[DFT-r2SCAN] IrCu2Zn5 (space group I4/mmm): bare conduction-electron plasma energy Ep = 6.69 eV, lowest of the three principal unscreened plasma energies = 5.12 eV, lowest bulk plasmon energy = 14.60 eV, plasmonic figure of merit −ε′/ε″ at 633 nm = 0.72, total solar absorptance of an opaque surface = 31 %, visible transmittance T_vis at a film thickness of 10 nm = 34 %
[DFT-r2SCAN] Zr2NiRhCu2In2 (space group P-4m2): bare conduction-electron plasma energy Ep = 3.45 eV, lowest of the three principal unscreened plasma energies = 3.37 eV, lowest bulk plasmon energy = 13.83 eV, total solar absorptance of an opaque surface = 48 %, visible transmittance T_vis at a film thickness of 10 nm = 28 %, spectral width of the hyperbolic regime = 0.00 eV
[DFT-r2SCAN] Li6CdIn (space group Amm2): bare conduction-electron plasma energy Ep = 4.72 eV, lowest of the three principal unscreened plasma energies = 4.03 eV, lowest bulk plasmon energy = 9.84 eV, plasmonic figure of merit −ε′/ε″ at 633 nm = 0.82, total solar absorptance of an opaque surface = 27 %, visible transmittance T_vis at a film thickness of 10 nm = 35 %
[DFT-r2SCAN] TaCo2Ru (space group P4/mmm): bare conduction-electron plasma energy Ep = 5.22 eV, lowest of the three principal unscreened plasma energies = 4.64 eV, lowest bulk plasmon energy = 16.59 eV, total solar absorptance of an opaque surface = 39 %, visible transmittance T_vis at a film thickness of 10 nm = 13 %, spectral width of the hyperbolic regime = 0.00 eV
[DFT-r2SCAN] YIrGe (space group Pnma): bare conduction-electron plasma energy Ep = 2.65 eV, lowest of the three principal unscreened plasma energies = 2.14 eV, lowest bulk plasmon energy = 17.30 eV, total solar absorptance of an opaque surface = 53 %, visible transmittance T_vis at a film thickness of 10 nm = 30 %, spectral width of the hyperbolic regime = 0.00 eV
[DFT-r2SCAN] AuZnAl (space group Fddd): bare conduction-electron plasma energy Ep = 7.05 eV, lowest of the three principal unscreened plasma energies = 6.57 eV, lowest bulk plasmon energy = 8.84 eV, plasmonic figure of merit −ε′/ε″ at 633 nm = 3.1, total solar absorptance of an opaque surface = 18 %, visible transmittance T_vis at a film thickness of 10 nm = 43 %
[DFT-r2SCAN] SrAuZnSn2 (space group I-4m2): bare conduction-electron plasma energy Ep = 4.83 eV, lowest of the three principal unscreened plasma energies = 4.02 eV, lowest bulk plasmon energy = 12.09 eV, total solar absorptance of an opaque surface = 43 %, visible transmittance T_vis at a film thickness of 10 nm = 18 %, spectral width of the hyperbolic regime = 0.00 eV
[DFT-r2SCAN] ordered Mg0.2Zn0.8Cu (space group P4/mmm): bare conduction-electron plasma energy Ep = 8.85 eV, lowest of the three principal unscreened plasma energies = 8.11 eV, lowest bulk plasmon energy = 13.20 eV, plasmonic figure of merit −ε′/ε″ at 633 nm = 6.0, total solar absorptance of an opaque surface = 19 %, visible transmittance T_vis at a film thickness of 10 nm = 51 %
[DFT-r2SCAN] LaSc2Ir9 (space group R-3m): bare conduction-electron plasma energy Ep = 3.20 eV, lowest of the three principal unscreened plasma energies = 3.12 eV, plasmonic figure of merit −ε′/ε″ at 633 nm = 0.23, total solar absorptance of an opaque surface = 33 %, visible transmittance T_vis at a film thickness of 10 nm = 13 %, spectral width of the hyperbolic regime = 0.00 eV
[DFT-r2SCAN] ScMg6Ag (space group P-6m2): bare conduction-electron plasma energy Ep = 3.62 eV, lowest bulk plasmon energy = 11.10 eV, plasmonic figure of merit −ε′/ε″ at 633 nm = 0.85, total solar absorptance of an opaque surface = 25 %, visible transmittance T_vis at a film thickness of 10 nm = 23 %, spectral width of the hyperbolic regime = 0.00 eV
[DFT-r2SCAN] NiPdAl (space group P4/nmm): bare conduction-electron plasma energy Ep = 5.14 eV, lowest of the three principal unscreened plasma energies = 4.75 eV, lowest bulk plasmon energy = 17.24 eV, plasmonic figure of merit −ε′/ε″ at 633 nm = 0.11, total solar absorptance of an opaque surface = 43 %, visible transmittance T_vis at a film thickness of 10 nm = 29 %
[DFT-r2SCAN] W5Rh6Pt (space group Immm): bare conduction-electron plasma energy Ep = 3.89 eV, lowest of the three principal unscreened plasma energies = 2.93 eV, plasmonic figure of merit −ε′/ε″ at 633 nm = 0.12, total solar absorptance of an opaque surface = 33 %, visible transmittance T_vis at a film thickness of 10 nm = 11 %, spectral width of the hyperbolic regime = 0.00 eV
[DFT-r2SCAN] La8Ag2Ga (space group C2/m): bare conduction-electron plasma energy Ep = 2.45 eV, lowest of the three principal unscreened plasma energies = 2.35 eV, lowest bulk plasmon energy = 10.95 eV, plasmonic figure of merit −ε′/ε″ at 633 nm = 0.53, total solar absorptance of an opaque surface = 33 %, visible transmittance T_vis at a film thickness of 10 nm = 23 %
[DFT-r2SCAN] Mg6Ga5Ge (space group Cmmm): bare conduction-electron plasma energy Ep = 8.87 eV, lowest of the three principal unscreened plasma energies = 8.20 eV, lowest bulk plasmon energy = 13.45 eV, plasmonic figure of merit −ε′/ε″ at 633 nm = 1.8, total solar absorptance of an opaque surface = 17 %, visible transmittance T_vis at a film thickness of 10 nm = 24 %
[DFT-r2SCAN] LaCuAg (space group C2/m): bare conduction-electron plasma energy Ep = 3.79 eV, lowest of the three principal unscreened plasma energies = 2.95 eV, lowest bulk plasmon energy = 10.74 eV, plasmonic figure of merit −ε′/ε″ at 633 nm = 0.45, total solar absorptance of an opaque surface = 39 %, visible transmittance T_vis at a film thickness of 10 nm = 37 %
[DFT-r2SCAN] Ba2NiC2 (space group P-3m1): bare conduction-electron plasma energy Ep = 3.22 eV, lowest of the three principal unscreened plasma energies = 1.93 eV, lowest bulk plasmon energy = 7.86 eV, total solar absorptance of an opaque surface = 63 %, visible transmittance T_vis at a film thickness of 10 nm = 45 %, spectral width of the hyperbolic regime = 0.11 eV
[r2SCAN+rVV10] SrLa4Y3Se8 (space group R-3m): bare conduction-electron plasma energy Ep = 4.44 eV, lowest bulk plasmon energy = 11.50 eV, plasmonic figure of merit −ε′/ε″ at 633 nm = 0.53, total solar absorptance of an opaque surface = 42 %, visible transmittance T_vis at a film thickness of 10 nm = 74 %, spectral width of the hyperbolic regime = 0.00 eV
[DFT-r2SCAN] YMg5Ag6 (space group P2/m): bare conduction-electron plasma energy Ep = 5.10 eV, lowest of the three principal unscreened plasma energies = 4.24 eV, lowest bulk plasmon energy = 8.78 eV, plasmonic figure of merit −ε′/ε″ at 633 nm = 1.1, total solar absorptance of an opaque surface = 22 %, visible transmittance T_vis at a film thickness of 10 nm = 27 %
[DFT-r2SCAN] FePt6Au (space group P4/mmm): bare conduction-electron plasma energy Ep = 5.88 eV, lowest of the three principal unscreened plasma energies = 5.48 eV, plasmonic figure of merit −ε′/ε″ at 633 nm = 0.66, total solar absorptance of an opaque surface = 26 %, visible transmittance T_vis at a film thickness of 10 nm = 16 %, spectral width of the hyperbolic regime = 0.00 eV
[DFT-r2SCAN] KLi2Cu2As2 (space group R-3m): bare conduction-electron plasma energy Ep = 3.91 eV, lowest of the three principal unscreened plasma energies = 0.09 eV, lowest bulk plasmon energy = 1.74 eV, spectral width of the transmission window above the plasmon = 0.09 eV, total solar absorptance of an opaque surface = 58 %, visible transmittance T_vis at a film thickness of 10 nm = 61 %
[DFT-r2SCAN] Mg3Pd2Ag2 (space group C2/m): bare conduction-electron plasma energy Ep = 7.01 eV, lowest of the three principal unscreened plasma energies = 6.30 eV, plasmonic figure of merit −ε′/ε″ at 633 nm = 3.0, total solar absorptance of an opaque surface = 20 %, visible transmittance T_vis at a film thickness of 10 nm = 51 %, spectral width of the hyperbolic regime = 0.00 eV
[DFT-r2SCAN] Fe2VGa (space group Fm-3m): bare conduction-electron plasma energy Ep = 3.23 eV, lowest bulk plasmon energy = 17.28 eV, total solar absorptance of an opaque surface = 42 %, visible transmittance T_vis at a film thickness of 10 nm = 17 %, interband ε2 averaged over 800–2500 nm = 37
[r2SCAN+rVV10] Ce3TiSb5 (space group P63/mcm): bare conduction-electron plasma energy Ep = 2.77 eV, lowest of the three principal unscreened plasma energies = 1.76 eV, lowest bulk plasmon energy = 15.01 eV, total solar absorptance of an opaque surface = 49 %, visible transmittance T_vis at a film thickness of 10 nm = 24 %, spectral width of the hyperbolic regime = 0.00 eV
[DFT-r2SCAN] Sc2Zn3Ga3 (space group Pmmm): bare conduction-electron plasma energy Ep = 5.64 eV, lowest of the three principal unscreened plasma energies = 5.56 eV, lowest bulk plasmon energy = 14.22 eV, total solar absorptance of an opaque surface = 37 %, visible transmittance T_vis at a film thickness of 10 nm = 14 %, spectral width of the hyperbolic regime = 0.00 eV